Computed values

According to ωB97M(2)//PBE0-D3(BJ), the gas-phase reaction TeH(iPr) → TeH2 + propene (remark: not checked against measurements) has an enthalpy of reaction at 298 K of 89.0 kJ/mol.
According to ωB97M-V//PBE0-D3(BJ), the gas-phase reaction Se(NEt2)2 → Se(NHEt)(NEt2) + C2H4 (remark: not checked against measurements) has an enthalpy of reaction at 298 K of 78.2 kJ/mol, a G(products) − G(reactants) at 298 K and 1 bar of 26 kJ/mol, a G(products) − G(reactants) at 500 K and 1 bar of -10 kJ/mol and a G(products) − G(reactants) at 700 K and 1 bar of -45 kJ/mol.
At the ωB97M-V//PBE0-D3(BJ) level, the gas-phase reaction Al(CH3CH(CH3)O)(N(CH3)2)2 → Al(CH3CH(CH2)O)(N(CH3)2) + HN(CH3)2 (remark: not checked against measurements) shows an enthalpy of reaction at 298 K of 171.5 kJ/mol.
According to r²SCAN-D4//PBE0-D3(BJ), the gas-phase reaction GaCl2(NEt2) → GaHCl2 + EtN=CHMe (remark: not checked against measurements) has an enthalpy of reaction at 298 K of 109.5 kJ/mol.
At the PBE0-D3(BJ) level, the gas-phase reaction La(OEt)3 → La(OH)(OEt)2 + C2H4 (remark: not checked against measurements) shows an enthalpy of reaction at 298 K of 72.9 kJ/mol and an entropy of reaction at 298 K and 1 bar of 156 J/(mol K).
At the CCSD(T)//ωB97X-D3(BJ) level, the gas-phase abstraction reaction of SiCl₄ with SiH₃ to give SiCl₃ and SiH₃Cl shows a ΔH_rxn at 298 K of 5.0 kJ/mol.
At the r²SCAN-D4//PBE0-D3(BJ) level, the gas-phase reaction GaMe3 + NH3 → GaMe2(NH2) + CH4 (remark: not checked against measurements) shows an enthalpy of reaction at 298 K of -67.5 kJ/mol.
At the ωB97M-V//PBE0-D3(BJ) level, the gas-phase reaction ScCl3 + NH3 → ScCl2(NH2) + HCl (remark: not checked against measurements) shows an enthalpy of reaction at 298 K of 87.8 kJ/mol, a G(products) − G(reactants) at 298 K and 1 bar of 86 kJ/mol, a G(products) − G(reactants) at 500 K and 1 bar of 84 kJ/mol and a G(products) − G(reactants) at 700 K and 1 bar of 81 kJ/mol.